When barium stannate (BaSnO3) (space group R-3m, rhombohedral) is calculated with hybrid DFT (HSE06), the c33 is 238.6 GPa, the c44 is 18.40 GPa, the Hill-averaged Poisson ratio is 0.338, the vL (polycrystal) is 4.853 km/s, the transverse sound velocity vt of the polycrystalline aggregate is 2.402 km/s and the θD from the mean sound velocity is 322.7 K. Experimentally, BaSnO3 (cubic, Pm-3m) has a Poisson's ratio of 0.22 (ceramic, 298 K, about 95% dense, derived from measured E and G), a longitudinal speed of sound of 6150 m/s (single crystal, 298 K), a transverse speed of sound of 3814 m/s (ceramic, about 95% dense, ultrasonic pulse-echo) and a Debye temperature of 497 K (single crystal, calorimetric).
We ran DFT-PBEsol on Ni4In (space group Imma) and found that its compression modulus is 181 GPa.
We ran DFT (r2SCAN) on TaV3Co4Ge4 (space group Pm, monoclinic) and found that its electronic DOS in a window of about ±0.4 eV centered on the Fermi energy is 0.711 states/eV per atom.
When La5V2O12 (space group C2/m, monoclinic) (spin-polarized, FM) is calculated with DFT-PBEsol, the formation enthalpy is -3.22 eV atom⁻¹.
When K2TaAlO6 (space group Fm-3m, cubic) (uniaxially strained by -4.5% along [001], zero transverse strain) is calculated with hybrid DFT (HSE06), the computed E_gap is 0.00 eV.
When O1-nickel dioxide (+0.8% uniaxial deformation along [1-100]) is calculated with r²SCAN+rVV10, the energy relative to the unstrained structure is 0.616 meV per atom and the uniaxial stress (+ tensile, − compressive) is 2.791 GPa.
When NbPt (space group P4/nmm, tetragonal) is calculated with SCAN, the formation enthalpy is -0.69 eV atom⁻¹.
We ran hybrid DFT (HSE06) on Ga2Al4P3Sb3 (space group P-4m2) (-1.2% biaxial strain in the (001) plane) (remark: doubtful) and found that its me* is 0.19 m0.